First-principles data

Within r²SCAN+D3(BJ), Pt1 S6 Ti1 Zr1 [P3m1, no. 156] is found to have a lattice constant a of 3.543 Å, a lattice constant c of 16.70 Å, a density of 4.816 g/cm³, a mean distance to the nearest neighbour of 2.457 Å, a shortest distance from Ti to its first shell of neighbours of 2.450 Å and a longest distance from Ti to its first shell of neighbours of 2.451 Å.
Within ωB97X, C$_{24}$H$_{15}$F$_6$O$_8$PSe$_8$ [P$\bar{1}$, no. 2] (remark: doubtful) is found to have a theoretical smallest direct gap of 3.293 eV.
Within DFT (r2SCAN), NiCu4 [P42/m] (at 12 GPa) is found to have a theoretical band gap of 0.0 eV. In experiments on Cu0.8Ni0.2 (alloy) at ambient pressure, the band gap is 0 eV (metallic, no gap).
Within DFT (r2SCAN), Mg1 Pb2 S5 Sn2 [R3m, no. 160] (pressurized to 2 GPa) is found to have a lattice constant a of 4.017 Å, a lattice constant c of 50.04 Å, a density of 5.960 g/cm³, a mean distance to the nearest neighbour of 2.818 Å, a shortest distance from S to its first shell of neighbours of 2.671 Å and a longest distance from S to its first shell of neighbours of 2.969 Å.
Sc2ZnCoGa4 [Amm2] was studied in MACE-MPA-0 (machine-learned potential) (remark: without LO-TO splitting), where its highest zone-center phonon equals 241 cm-1.
Sr2RuZnO6 [C2/m] was studied in SOGGA, where its density of states within about 0.2 eV of the Fermi level equals 0.424 states/eV per atom, its spin polarisation near the Fermi level equals 93.04 % and its largest spin moment on one atom equals 1.247 μB.
corundum-type In$_2$S$_3$ (uniaxial strain ε = +1.5% along [0001]) was studied in GLLB-SC, where its hole mass (harmonic mean over directions) equals 0.746 m_e.
AlGa3N4 [Pmm2] was studied in DFT (PBEsol), where its shear modulus (Hill average) equals 109.2 GPa, its Young's modulus (Hill average) equals 275.2 GPa, its Poisson's ratio (Hill average) equals 0.261, its Vickers hardness (empirical estimate) equals 16.48 GPa and its longitudinal speed of sound in a polycrystal equals 7.868 km/s.
Within rev-vdW-DF2, Fe1 Mn1 S2 [P$\bar{4}$m2, no. 115] (remark: doubtful) is found to have a density of states within about 0.2 eV of the Fermi level of 0.665 states/eV per atom, a mean Fermi velocity of 1.557 10⁵ m/s, a spin polarisation near the Fermi level of -15.26 %, a largest spin moment on one atom of 2.553 μB, a magnetocrystalline anisotropy (positive for an easy axis) of -0.010 meV/atom and a magnetocrystalline anisotropy per volume (positive for an easy axis) of -0.095 MJ/m³.
Within PET-OMat-S (machine-learned potential), ordered Mg$_{0.25}$Zn$_{0.75}$Se$_{0.5}$Te$_{0.5}$ [P3m1, no. 156] (remark: without LO-TO splitting) is found to have a highest zone-center phonon of 296 cm-1.
As3 Pb1 Pd4 Sr2 [P$\bar{4}$m2, no. 115] was studied in PET-MAD-S 1.6 (machine-learned potential), where its bulk modulus equals 85 GPa.
Hf3 Nb1 O8 [Cmmm, no. 65] was studied in rev-vdW-DF2 (remark: doubtful: a missing or small moment may come from starting with too little spin, or none), where its theoretical band gap equals 0.0 eV.